Calculated properties

crystal	symmetry	system	functional	remark	result
HfTiSi4	Amm2	(010) surface, 5.4 Å film	DFT-r2SCAN	-	density of electronic states g(E) within roughly 0.2 eV on either side of the Fermi level 0.791 states/eV per atom
WMoGe<sub>2</sub>Si<sub>2</sub> (010) surface	Amm2, no. 38	t<sub>film</sub> = 4.6 Å	r2SCAN+SOC	-	density of electronic states g(E) within roughly 0.2 eV on either side of the Fermi level 0.599 states/eV per atom
MoReS<sub>4</sub>	Pmma, no. 51	2D slab, 1-layer	DFT (LDA)	-	density of electronic states g(E) within roughly 0.2 eV on either side of the Fermi level 0.503 states/eV per atom
ZrAgGe	I4/mmm	(001) surface, 21.5 Å film	DFT-PBEsol	-	density of electronic states g(E) within roughly 0.2 eV on either side of the Fermi level 0.411 states/eV per atom
HfTiSe4	C2/m	sheet, 2 layers	DFT (LDA)	doubtful	density of electronic states g(E) within roughly 0.2 eV on either side of the Fermi level 0.181 states/eV per atom
CsCl-type MgY (110) surface	-	t<sub>film</sub> = 10.8 Å	DFT-PBEsol	-	density of electronic states g(E) within roughly 0.2 eV on either side of the Fermi level 1.345 states/eV per atom
TiTaCN (11-20) surface	R3m, no. 160	t<sub>film</sub> = 6.1 Å	DFT-PBE	-	density of electronic states g(E) within roughly 0.2 eV on either side of the Fermi level 0.413 states/eV per atom
Sr<sub>2</sub>LaTaAs<sub>4</sub> (100) surface	C2/m, no. 12	t<sub>film</sub> = 14.3 Å	DFT-PBE	doubtful	density of electronic states g(E) within roughly 0.2 eV on either side of the Fermi level 0.336 states/eV per atom
ZrTaC<sub>2</sub> (110) surface	P4/mmm, no. 123	t<sub>film</sub> = 9.1 Å	DFT-PBEsol	-	density of electronic states g(E) within roughly 0.2 eV on either side of the Fermi level 0.215 states/eV per atom
HfTiSi<sub>2</sub> (010) surface	P2<sub>1</sub>/m, no. 11	t<sub>film</sub> = 7.4 Å	DFT-PBEsol	-	density of electronic states g(E) within roughly 0.2 eV on either side of the Fermi level 0.603 states/eV per atom
TaMo	Cmmm	-	DFT-PBE	-	density of electronic states g(E) within roughly 0.2 eV on either side of the Fermi level 0.726 states/eV per atom; mean carrier speed at the Fermi energy 6.453 10⁵ m/s
HfTaB2	P4/mmm	(110) surface, 9.3 Å film	DFT-PBEsol	-	density of electronic states g(E) within roughly 0.2 eV on either side of the Fermi level 0.591 states/eV per atom
FeCo<sub>2</sub>	-	thin film exposing the (001) face, approximately 8 Å in thickness, {0001}-oriented in the parent hexagonal frame, ruthenium in place of the outermost iron	DFT-r2SCAN	-	density of electronic states g(E) within roughly 0.2 eV on either side of the Fermi level 0.866 states/eV per atom; spin polarization near the Fermi level -41.36 %; largest local spin magnetic moment μ<sub>spin</sub> 2.836 Bohr magnetons
TiPt3	-	(111) film, about 9 Å thick, with Ir for the outermost Pt	rVV10	-	density of electronic states g(E) within roughly 0.2 eV on either side of the Fermi level 0.825 states/eV per atom
tetragonal FeS	-	2D slab, layer count 2	DFT (LDA)	doubtful	density of electronic states g(E) within roughly 0.2 eV on either side of the Fermi level 0.547 states/eV per atom
hcp Cd	P63/mmc	-	DFT-PBE	doubtful	density of electronic states g(E) within roughly 0.2 eV on either side of the Fermi level 0.259 states/eV per atom; mean carrier speed at the Fermi energy 12.93 10⁵ m/s